ScSeO [P-1] / r²SCAN / density 4.450 g/cm³ / mean distance to the nearest neighbour 2.203 Å / lattice constant a 3.536 Å / lattice constant b 4.895 Å / lattice constant c 6.553 Å / mean distance from the O site to its 4 nearest neighbours 2.216 Å
ScAs [Pm-3m], cell parameters taken from ScSb / WC (remark: doubtful) / mean Fermi velocity 2.824 10⁵ m/s
In2Al2Ga2Te5Se [Cm], +3% axial strain in the [010] direction / r²SCAN+D3(BJ) / energy relative to the unstrained cell 5.093 meV/atom / uniaxial stress, positive in tension 1.690 GPa
HgN3 [P21/c], at 1.5 GPa / r²SCAN+D3(BJ) / hole mass (harmonic mean over directions) 0.684 m_e
MnFeGe [P6_3/mmc], 6 GPa / OFR2 / volume 11.5 Å³/atom
Y2AsSb [P3m1], at 6 GPa / N12-SX / theoretical band gap 0.00 eV
Ga6P2AsSb3 [P3m1] / GGA-PBEsol / shear modulus (Hill average) 36.59 GPa / Young's modulus (Hill average) 91.54 GPa / elastic constant C11 113.9 GPa / elastic constant C12 38.53 GPa / elastic constant C13 27.15 GPa / elastic constant C33 138.6 GPa
HgGaSbTe [R3m] / r²SCAN / volume 32.0 Å³/atom